DFT results

HSE06 predicts that PrAuSn (space group P63mc) has a σ/τ (undoped, 300 K) of 41 ×10¹⁸ per Ω m s, a σ/τ (undoped, 600 K) of 45 ×10¹⁸ per Ω m s and a σ/τ (undoped, 900 K) of 50 ×10¹⁸ per Ω m s.

r²SCAN+SOC predicts that Ag2GeS3 (space group Imm2, #44) (remark: The undoped crystal's own electrons and holes change the coefficient by 10 μV/K or more up to 10¹⁹ per cm³ at 300 K, up to 10²⁰ at 600 K and up to 10²⁰ at 900 K, and the second set's often at heavier doping and lower temperature too. Those values, of which some even have their sign reversed, hang on the gap, and on giving electrons and holes the same relaxation time. r2SCAN usually makes a gap too narrow. HSE06 gives these bands a gap of 0.80 eV) has a ratio of c-axis electrical conductivity to relaxation time at 300 K without doping of 0.055 ×10¹⁸ per Ω m s, a ratio of c-axis electrical conductivity to relaxation time at 600 K without doping of 0.54 ×10¹⁸ per Ω m s and a ratio of c-axis electrical conductivity to relaxation time at 900 K without doping of 1.3 ×10¹⁸ per Ω m s.

r²SCAN+SOC gives HgGeS (space group Pmmn, #59) (remark: The undoped crystal's own electrons and holes change the coefficient by 10 μV/K or more up to 10²⁰ per cm³ at 300 K, up to 10²⁰ at 600 K and up to 10²⁰ at 900 K, and the second set's often at heavier doping and lower temperature too. Those values, of which some even have their sign reversed, hang on the overlap, and on giving electrons and holes the same relaxation time. r2SCAN can close a real gap. HSE06 gives these bands no gap) a σ/τ (undoped, 300 K) of 29 ×10¹⁸ per Ω m s, a σ/τ (undoped, 600 K) of 32 ×10¹⁸ per Ω m s and a σ/τ (undoped, 900 K) of 37 ×10¹⁸ per Ω m s.

r²SCAN+SOC gives ThAs2 (thorium diarsenide) (space group Pnma, #62) (remark: The undoped crystal's own electrons and holes change the coefficient by 10 μV/K or more up to 10²⁰ per cm³ at 300 K, up to 10²⁰ at 600 K and up to 10²⁰ at 900 K, and the second set's often at heavier doping and lower temperature too. Those values hang on the overlap, and on giving electrons and holes the same relaxation time. r2SCAN can close a real gap. HSE06 gives these bands no gap) a ratio of c-axis electrical conductivity to relaxation time at 300 K without doping of 5.5 ×10¹⁸ per Ω m s, a ratio of c-axis electrical conductivity to relaxation time at 600 K without doping of 8.1 ×10¹⁸ per Ω m s and a ratio of c-axis electrical conductivity to relaxation time at 900 K without doping of 12 ×10¹⁸ per Ω m s.

r²SCAN+SOC predicts that PdGeO4 (space group C2/m, #12) has a σ/τ (undoped, 900 K) of 0.00020 ×10¹⁸ per Ω m s.

r²SCAN+SOC predicts that Zr2Ni2GaBi (space group I-42d, #122) (remark: The undoped crystal's own electrons and holes change the coefficient by 10 μV/K or more up to 10¹⁹ per cm³ at 600 K and up to 10²⁰ at 900 K, and the second set's often at heavier doping and lower temperature too. Those values, of which some even have their sign reversed, hang on the gap, and on giving electrons and holes the same relaxation time. HSE06 gives these bands a gap of 0.60 eV) has an a-axis electrical conductivity per relaxation time σ/τ of the undoped material at 300 K of 2.9e-05 ×10¹⁸ per Ω m s, an a-axis electrical conductivity per relaxation time σ/τ of the undoped material at 600 K of 0.036 ×10¹⁸ per Ω m s, an a-axis electrical conductivity per relaxation time σ/τ of the undoped material at 900 K of 0.50 ×10¹⁸ per Ω m s, a ratio of c-axis electrical conductivity to relaxation time at 300 K without doping of 2.2e-05 ×10¹⁸ per Ω m s, a ratio of c-axis electrical conductivity to relaxation time at 600 K without doping of 0.031 ×10¹⁸ per Ω m s and a ratio of c-axis electrical conductivity to relaxation time at 900 K without doping of 0.42 ×10¹⁸ per Ω m s.

r²SCAN+SOC predicts that Ta2Rh2GaSb (space group I-42d, #122) (remark: The undoped crystal's own electrons and holes change the coefficient by 10 μV/K or more up to 10¹⁹ per cm³ at 900 K, and the second set's often at heavier doping and lower temperature too. Those values, of which some even have their sign reversed, hang on the gap, and on giving electrons and holes the same relaxation time. HSE06 gives these bands a gap of 1.27 eV) has a σ/τ (undoped, 600 K) of 0.0012 ×10¹⁸ per Ω m s and a σ/τ (undoped, 900 K) of 0.047 ×10¹⁸ per Ω m s.

r²SCAN+SOC gives AuO (space group C2/c, #15) (remark: The undoped crystal's own electrons and holes change the coefficient by 10 μV/K or more up to 10²⁰ per cm³ at 300 K, up to 10²¹ at 600 K and up to 10²¹ at 900 K, and the second set's often at heavier doping and lower temperature too. Those values, of which some even have their sign reversed, hang on the overlap, and on giving electrons and holes the same relaxation time. r2SCAN can close a real gap. HSE06 gives these bands a gap of 0.08 eV) a σ/τ (undoped, 300 K) of 38 ×10¹⁸ per Ω m s, a σ/τ (undoped, 600 K) of 46 ×10¹⁸ per Ω m s and a σ/τ (undoped, 900 K) of 56 ×10¹⁸ per Ω m s.